DFT results

| Formula | Symmetry | Case | Theory | Remark | Result |
|---|---|---|---|---|---|
| zinc blende GaN with Zn on 25% of the cation sites and W on 8.33% of the cation sites | - | stress-free, one quasi-random Ga32Zn12W4N48 cell | r2SCAN | not checked against measurements | relative energy (wurtzite phase = 0) -40.3 meV per formula unit |
| GaAs (110) face with all top gallium sites singly occupied by OH and all top arsenic sites singly occupied by hydrogen | - | adsorbed product of the step O-H* + InMe3 → O-InMe2* + CH4, θ = 0.74 nm⁻² | r2SCAN on r2SCAN+rVV10 geometries | the surface is metastable, as it has a lower form; the product may have lower forms | ΔE_vac (adsorbate-covered minus adsorbate-free surface) -0.09 eV |
| polar Pca2₁ phase of HfO₂ with 12.5 cat.% Gd and compensating vacancies on 3.12% of O sites | - | (111) film, 0% biaxial strain, Hf₂₈Gd₄O₆₂ SQS cell, single domain, axis 1 = long axis, axis 3 ∥ P (fluorite reference) | PBEsol | not checked against measurements | e33 piezoelectric coefficient -0.64 C/m²; e31 piezoelectric coefficient -0.08 C/m²; e32 piezoelectric coefficient -0.95 C/m²; e15 piezoelectric coefficient 0.26 C/m²; e24 piezoelectric coefficient 0.70 C/m² |
| monoclinic gallium oxide | - | complex formed by Mg at the Ga position and N at the O position, q = +3, S = 1/2, O site (3 Ga neighbors, d_avg = 1.91 Å) and Ga site (6 O neighbors, d_avg = 2.00 Å), point group ~C1 | PBEsol on HSE06 geometries | - | net spin magnetization summed over all Ga sites 0.04 electrons; net spin magnetization summed over all Mg sites 0.01 electrons; net spin magnetization summed over all N sites 0.57 electrons; net spin magnetization summed over all O sites 0.38 electrons |
| O/Ru(0001) at a coverage of 1.3 atoms/nm² | - | recoil ejection of Ru from the surface, Ru kicked along the outward surface normal with 9.393 eV, bonded by 9 Ru-Ru and 1 Ru-O bonds, 1.09 Å beneath the topmost atom, 0.76 nm² supercell, T = 0 K, single trajectory | r2SCAN molecular dynamics | - | out-of-plane kinetic energy of the ruthenium atom at 13.97 fs 7.90 eV; out-of-plane kinetic energy of the ruthenium atom at 25.96 fs 6.62 eV; out-of-plane kinetic energy of the ruthenium atom at 41.66 fs 5.38 eV; out-of-plane kinetic energy of the ruthenium atom at 59.2 fs 3.98 eV; out-of-plane kinetic energy of the ruthenium atom at 77.2 fs 2.89 eV; out-of-plane kinetic energy of the ruthenium atom at 101.2 fs 1.88 eV |
| amorphous oxide with a metal composition of In:Ga:Zn = 1:2:1 | - | Zn atom (bonded to 4 O; to 5 O without the defect; 3.66 Å from the defect) at an O vacancy holding one H (charge -1; as H on metal; the missing O was bonded to 1 In and 2 Ga; nearest metals Ga at 1.9 Å, Ga at 1.9 Å, Zn at 3.0 Å, Ga at 3.1 Å and Ga at 3.2 Å) | HSE06 on r2SCAN geometries | such values missed their lab check; a learned potential made the glass; it may ionize in a larger cell; metals trap two of the electrons, and in HSE06 such forms are almost never as stable as charge +1; includes a lasting rearrangement of the glass | ⁶⁷Zn quadrupolar coupling constant C_Q -20.2 MHz |
| the second transition state in the aqueous cleavage of the Sc-N bond of Sc(OH)F(H2O)-NHSc(OH)2(H2O) (a cluster model of ScN) by HF2⁻ | - | 3 further explicit waters, etchant at 1 mol/L, a path on which the metal first binds the new group; at this point: Sc-F forms | ωB97M-V/SMD//B3LYP-D4 | - | Sc-N WBO (bond to leaving group) 0.40; q_IAO(central Sc) 1.42 e; intrinsic atomic orbital (IAO) charge of the departing nitrogen -1.02 e; Sc-F Wiberg bond order (forming bond) 0.13 |
| hydroxylated monoclinic HfO₂ (-111) with terminal OH, bridging OH and H₂O densities of 2.3, 2.3 and 2.3 nm⁻² respectively | - | reaction O-H* + WF6 → O-WF5* + HF (first ligand exchange), simulation box cross-sectional area: 1.31 nm2 | r2SCAN+rVV10 | includes a rearrangement of the surface | zero-point energy correction to the adsorption energy before reaction 0.06 eV |
| near-interface V_Ge at pseudomorphic Ge on the (001) face of Si | - | d = 5.1 Å into Ge from interface 1, 4 bonded Ge neighbours | HSE06 | one site in one model | total spin magnetisation in charge state -2 0.00 Bohr magnetons; nearest Ge–Ge spacing across the vacancy for q = -2 2.75 Å |
| amorphous In-Ga-Zn oxide (In:Ga:Zn = 1:4:1) | - | O atom (bonded to 3 Ga; 3.75 Å from the defect) at an O vacancy holding two H (charge +2; as one H on metal and a hydroxyl; the missing O was bonded to 2 Ga and 1 Zn; nearest metals Ga at 1.9 Å, Ga at 2.2 Å, Zn at 2.6 Å, Ga at 3.0 Å and Ga at 3.6 Å) | r2SCAN | not checked against measurements; a learned potential made the glass; without the cell's charged background, about 0.2 eV higher per unit of positive charge; with the core hole its sign may differ | initial-state chemical shift of the O 1s binding energy from its mean in the defect-free film 0.64 eV; initial-state ΔBE(O 1s) vs. the same atom without the defect 0.10 eV |
| rhombohedral LaAlO3 | R-3c | Hf on Al's site next to Mg on Al's site, charge 0, atom: Hf with 6 O at 1.98 to 2.03 Å, part of the defect | r2SCAN ΔSCF | such values missed their lab check, which had only other elements; the frozen core may make Hf's shifts 10 to 20% too large | Hf 4f core-level shift with respect to Hf_Al in the +1 charge state -0.22 eV; initial-state Hf 4f binding-energy shift with respect to the Hf_Al defect with charge +1 -0.22 eV; final-state screening term in ΔE_B(Hf 4f) relative to Hf_Al(q = +1) 0.00 eV |
| isolated Cu adatom at a close-packed step edge of Pt(100) | - | - | transition-state theory on PBEsol with r2SCAN+rVV10's prefactor | the same calculation in r2SCAN+rVV10 missed its lab check on barriers | rate constant k(25 °C) per path for descent of the step by hopping 0.0014 s⁻¹; rate constant k(100 °C) per path for descent of the step by hopping 1.7 s⁻¹; rate constant k(250 °C) per path for descent of the step by hopping 6100 s⁻¹; rate constant k(400 °C) per path for descent of the step by hopping 560000 s⁻¹ |
| rutile tin dioxide | - | complex formed by In at the Sn position and N at the O position, charge +3, spin 1/2, about C1 symmetry, nucleus: In with 4 O at 1.97 to 2.23 Å and 1 N at 2.29 Å, part of the defect, 2.29 Å from the atom with the most spin | r2SCAN on HSE06 geometries | - | e²Qq/h of ¹¹⁵In 305 MHz; spin density integrated over the atom's Voronoi cell 0.019 electrons |
| amorphous Ga-Zn oxide (Ga:Zn = 2:1) | - | Ga atom (bonded to 4 O; 2.06 Å from the defect) at an O vacancy (charge +2; the missing O was bonded to 3 Ga; nearest metals Ga at 1.9 Å, Ga at 1.9 Å, Ga at 2.1 Å, Ga at 3.2 Å and Zn at 3.5 Å) | LAK on r2SCAN geometries | such values missed their lab check; a learned potential made the glass; includes a lasting rearrangement of the glass; the sign means little, as η is near 1 | quadrupole interaction constant C_Q of the ⁷¹Ga nucleus -18.7 MHz |
| α-cristobalite SiO2(101) with 4.9 single silanols per nm² | - | band of the Zr-O stretch of OH bonded to Zr (the lower in wavenumber of 2 such; 2 modes per cell) at the reacting site before the step Zr-O-H* + Hf(NMe2)4 → Zr-O-Hf(NMe2)3* + HNMe2 (earlier: ZrCl4 binds at O-H and loses Cl as HCl, then H2O replaces the grafted group's Cl with OH, releasing HCl (three times)), 1.6 nm² cell | rev-vdW-DF2 | not checked against measurements; less sure, as it couples to atoms that were held | infrared intensity per cell for polarization perpendicular to the surface 0.6 km/mol |
| magnesium oxide (MgO) | Fm-3m, #225 | Co at the Mg position, total magnetic moment 2 μB for q = +1 and 3 μB for q = 0, metastable configuration at q = +1 | r2SCAN | a lower electronic state was found; such values missed their lab check | emission linewidth at 0 K for electron capture by the +1 charge state 0.75 eV |
| amorphous InGaZnO₄ generated with a cooling rate of 270 K/ps | - | In atom (bonded to 4 O; 3.87 Å from the defect) at an O vacancy with one H 4.0 Å away (charge -1; as H on metal; the missing O was bonded to 2 In and 1 Ga; the metals nearest to the vacant site are Zn at 1.7 Å, In at 2.0 Å, In at 2.5 Å, Zn at 3.0 Å and Ga at 3.5 Å) | r2SCAN | such values missed their lab check, which had only other elements; a learned potential made the glass; it may ionize in a larger cell; metals trap two of the electrons, and in HSE06 such forms are almost never as stable as charge +1 | C_Q(¹¹⁵In) 192 MHz; EFG asymmetry parameter η 0.36 |
| otherwise bare AlN(10-10) surface | - | reaction Al(CH3)2* → AlCH3* + CH3* (decomposition of an adsorbed fragment; the group's CH3 moves to a surface Al atom that is three or more bonds from its site, and its Al atom bonds to a surface N atom that is two bonds from its site) at two bonded surface atoms (Al-H and N-Al(CH3)2), simulation box cross-sectional area: 1.23 nm2 | r2SCAN+rVV10 | this method missed its lab check on barriers | E_a 0.15 eV; reverse activation barrier E_a,r 0.47 eV |
| exit-channel complex of the gas-phase protolysis Mo(N(CH₃)₂)4 + HCOOH ⟶ Mo(N(CH₃)₂)3(HCOO) + HN(CH₃)₂ | - | spin multiplicity 1 | ωB97X-D3(BJ) | - | d(Mo–N) for the bond broken by the reaction 2.45 Å; Mo-N Mayer bond order (bond broken by the reaction) 0.25; d(H–O) for the bond broken by the reaction 2.66 Å; H-O Mayer bond order (bond broken by the reaction) 0.00; Mo–O separation for the bond created by the reaction 2.26 Å; Mayer bond order of the Mo–O bond formed in the reaction 0.84 |
| IrCl3 adsorbed on Si-terminated IrSi(011) (axes b < a < c) precovered with 8.3 I per nm² | - | 1.57 nm² cell | rev-vdW-DF2 | the layer rearranges into a higher form than its reference, and a lower one may exist; it may split as it lands | shortest Ir-Si distance (adsorbate Ir, surface Si) 2.29 Å; d_min(Ir_ads-Ir_surf) 2.80 Å; shortest Cl-Si distance (adsorbate Cl, surface Si) 2.38 Å; longest Ir–Cl bond in the adsorbed species 2.57 Å |
| wurtzite ZnS with Mg on 16.7% of the cation sites | - | stress-free, one quasi-random Zn40Mg8S48 cell, single domain | r2SCAN+rVV10 | - | clamped-ion piezoelectric stress constant e33 -0.66 C/m²; ionic contribution to the piezoelectric coefficient e33 0.96 C/m²; clamped-ion C33 175 GPa |
| OSG (SiCOH) with one methyl group per three Si atoms (modeled as Si₃₀C₁₀O₅₅H₃₀) | - | reaction Si-O + HBr → Si-Br + H-O of one molecule with one Si-O bond, local geometry of one 1.63 Å bond selected for low product-state energy: target Si linked to 3 O and 1 C, outgoing O to 2 Si with a bridging angle of 151° | r2SCAN+rVV10 | barely checked against measurements; the glass is a bond-switching model; probably about 0.2 eV too low, to judge by coupled cluster on molecules | transition-state energy relative to the gas-phase molecule and pristine glass 1.00 eV; E_a (from the molecule's lowest state next to the bond) 0.94 eV |
| Ir(111) + 1/4 ML O (fcc hollows, 2×2) | - | band of the C-C stretch of CH bonded to two C and Ru (mixed with the bend of CH bonded to two C and Ru; the 4th highest in wavenumber of 4 such; one mode per cell) at the reacting site after the step Ru(EtCp)2 → C14H17Ru* + H* (Ru(EtCp)2 dissociates at a C-H bond of an ethyl's CH3), computational cell 1.0 nm² in area | rev-vdW-DF2 | not checked against measurements; the product may have lower forms | infrared intensity per cell for polarization perpendicular to the surface 0.6 km/mol |
| reaction Co(acac)2(g) + BH3(g) → Co(s) + BH2OC(CH3)(CHC(CH3)(O))(g) + 2 C2H4(g) + CO2(g) | - | acac: acetylacetonate | ωB97M-V with measured sublimation enthalpies | this method missed its lab check | reaction enthalpy ΔH at T = 298 K -0.90 eV |
| NbAl3 | I4/mmm | D022 structure, under a constant hydrostatic pressure of 8 GPa, in tension along [100], other stresses relaxed, stress and strain counted from the hydrostatic state | r2SCAN | - | enthalpy change ΔH at a tensile strain of 1% 1.2 meV per atom; enthalpy change ΔH at a tensile strain of 2.5% 7.2 meV per atom; enthalpy change ΔH at a tensile strain of 5% 28.2 meV per atom; enthalpy change ΔH at a tensile strain of 7.5% 61.9 meV per atom; enthalpy change ΔH at a tensile strain of 10% 106.8 meV per atom; enthalpy change ΔH at a tensile strain of 12.5% 160.9 meV per atom |
| cubic scandium oxide | - | Ta at an interstitial site | r2SCAN | the spin is unsure; a lower state may be missing | number of unpaired electrons in the +5 charge state 0.0; number of unpaired electrons in the +4 charge state 1; number of unpaired electrons in the +3 charge state 2; number of unpaired electrons in the +2 charge state 3; number of unpaired electrons in the +1 charge state 0.0; number of unpaired electrons in the 0 charge state 1 |
| theta-alumina | - | complex formed by Hf at the Al position and Mg at the Al position, charge -1, spin 1/2, on the Al site with 6 O at a mean 1.93 Å and the Al site with 6 O at a mean 1.93 Å, about C1 symmetry, nucleus: Al with 6 O at 1.80 to 1.98 Å, 3.06 Å from the atom with the most spin | HSE06 | the isotropic part lacks core polarization | ²⁷Al Fermi contact coupling A_iso 65.7 MHz; ²⁷Al dipolar hyperfine coupling b (A_∥ = a_iso + 2b) 1.69 MHz |
| one Se atom on suspended monolayer graphene with a mono-H-terminated V6 vacancy (6 terminated rim atoms) | - | atom at the site where it lands | r2SCAN+rVV10 | - | highest harmonic wavenumber of the guest with the sheet frozen 225 1/cm; harmonic frequency of the adsorbate's 2nd highest mode (frozen substrate) 110 1/cm |
| amorphous In-Zn oxide (In:Zn = 5:1) | - | O atom (bonded to 4 In; 2.86 Å from the defect) at an O vacancy (charge +2; the missing O was bonded to 2 In and 1 Zn; nearest metals Zn at 2.3 Å, In at 2.5 Å, In at 2.9 Å, Zn at 3.2 Å and In at 3.2 Å) | r2SCAN | such values missed their lab check; a learned potential made the glass | NQCC C_Q for ¹⁷O 4.20 MHz; EFG asymmetry parameter η 0.43 |
| CHCHCHCHCHCHO* + O* → CHCHCCHCHCHO* + OH* on Rh(100) | - | - | rev-vdW-DF2 | not checked against measurements | reaction energy for separately adsorbed reactants and products -0.20 eV |
| the aqueous conversion of [Ti(C2O4)2(OH)(H2O)]⁻ (distorted octahedral, singlet, ligand bound by 4 carboxyl O) to [Ti(C2O4)2(OH)(H2O)2]⁻ (pentagonal bipyramidal, singlet, ligand bound by 4 carboxyl O) | - | balanced by liquid water; ligand, in any protonation state: oxalate | PBE0-D3(BJ)/SMD//B3LYP-D4 with no outer waters | not checked against measurements | change in standard Gibbs free energy at 25 °C 28.4 kJ mol⁻¹ |
| Zn substituting for Al at the coincidence interface of Al-terminated θ-CuAl2(001) with two sheets of graphene | - | one solute atom per 1.08 nm², matched at 3:20 surface cells, rotated by 15°, graphene strained by 3.5% and -0.4% | RPBE+D4 | the same calculation in r2SCAN missed its lab check; an idealized interface, with no sites tried inside the graphene; its dispersion energy is unsure; its electronic state is unsure | Rice-Wang change in work of separation per solute atom, solute on the CuAl₂ fracture surface (negative if embrittling) 0.01 eV |